LaSb<sub>2</sub> [P4/nmm, No. 129] by HSE06 => average DOS within approximately ±0.4 eV of the Fermi level 0.616 states/eV per atom
NbW2S5Te [Cm] by GFN1-xTB (tight binding) => average DOS within approximately ±0.2 eV of the Fermi level 0.732 states/eV per atom
HgSrBaGe [F-43m, No. 216] by BEEF-vdW (remark: without LO-TO splitting) => maximum zone-center phonon frequency (no LO-TO splitting) 99 1/cm
Ga<sub>2</sub>SiSe [I-42d, No. 122] by MACE-MPA-0+D3(BJ) (machine-learned potential) (remark: without LO-TO splitting) => maximum zone-center phonon frequency (no LO-TO splitting) 341 1/cm
LaNiO3 [R-3c], -1.2% uniaxial strain along [1-100] by PBEsol+DMFT => largest lasting magnetic moment of any d shell in the paramagnetic regime 0.541 μ_B, max. d-shell μ<sub>inst</sub> 1.343 μ_B
BeHg3Se2Te2 [Cmm2] by B1WC => calculated min. direct gap 0.909 eV
CoPtFe<sub>5</sub>Mn [Amm2, No. 38], at 7.5 gigapascals by PBEsol => average DOS within approximately ±0.2 eV of the Fermi level 0.872 states/eV per atom, DOS spin polarization near E<sub>F</sub> 10.47 %, highest spin magnetic moment among all atomic sites 2.665 μ_B
CaN<sub>6</sub> [P2<sub>1</sub>/m, No. 11] by r2SCAN => V/N 12.9 Å³ per atom
ordered Sn<sub>0.75</sub>Si<sub>0.25</sub>O<sub>2</sub> [I-42m, No. 121] by rigid-ion Morse (force field) => V/N 10.8 Å³ per atom
La3PtPd8 [R-3m] by PBEsol => E<sub>f</sub> -0.76 eV atom⁻¹
Sr3MoO6 [C2/m], -2.25% uniaxial strain along [010], other dimensions held by PBEsol => ΔE vs. the undeformed cell 4.346 meV atom⁻¹, σ<sub>uniaxial</sub> (tensile > 0) -4.064 GPa
CaPb<sub>2</sub>NAs [P4/mmm, No. 123] by PBEsol => V/N 22.7 Å³ per atom
AlRuCrHf [F-43m, No. 216], +0.8% equibiaxial strain in (111) by WC (remark: doubtful: the k-mesh, or the interpolation on it, may be too coarse) => magnetization M 0.75 Bohr magnetons per atom
Co<sub>3</sub>RuSi<sub>8</sub> [Cmmm, No. 65], at 4 gigapascals by PBEsol => V/N 12.8 Å³ per atom
Cd2SeTe [Pmn21] by r2SCAN => V/N 31.9 Å³ per atom
Ga4TeSeS2, sheet, -1.5% uniaxial strain along a shortest lattice vector by MS2 (remark: doubtful) => conduction band minimum below the vacuum level 3.81 eV